Calculated properties

Formula & Space group & System & Theory & Remark & Result \\
\hline
orthorhombic Al$_4$Ga$_3$AgCa$_2$ & C222 & Hg atom occupying a Ga lattice site (4-fold site), substitution level 1/9 & DFT-r2SCAN & - & DOS near E$_F$ (about ±0.4 eV) 0.273 states/eV per atom \\
orthorhombic BiY$_6$Sb$_2$O$_6$ & Fmmm & - & DFT-PBEsol & doubtful: it relaxed to a cell whose proportions differ from the given one's by over 8% & DOS near E$_F$ (about ±0.4 eV) 0.144 states/eV per atom; enthalpy of mixing ΔH$_{mix}$ from the I4/mmm end members Y$_2$BiO$_2$ and Y$_2$SbO$_2$ 0.344 meV/atom \\